Bi2O2Se (I4/mmm), cleavage on the (001) plane, anti-ThCr2Si2-type structure, with a stepped cut in a cell of 3.89 × 7.79 Å | DFT (r2SCAN) (remark: not checked against measurements; the clean faces are a reconstruction, which may need heat to form; may depend on the slab's thickness) | relaxed work of separation W$_{sep}$ for the lowest-energy structure found with r2SCAN (both surfaces combined) 0.904 J/m2
HfC (Fm-3m), cleavage on the (110) plane, cut between atomic planes 1.64 Å apart, with Hf and C outermost on both sides | DFT (r2SCAN) (remark: not checked against measurements) | work of cleavage into two relaxed (1×1) surfaces 7.76 J/m2 | sum of the unrelaxed surface energies of the two cleavage faces (γ$_{1}$ + γ$_{2}$) 8.42 J/m2 | ideal cleavage strength (rigid separation) 50.6 GPa | opening displacement at peak traction 0.6 Å | unrelaxed work of separation per bond broken 2.00 eV